DFT results

Ba3In2Sb4 [#62], treated as non-magnetic | r²SCAN | atomic volume 37.8 Å^3/atom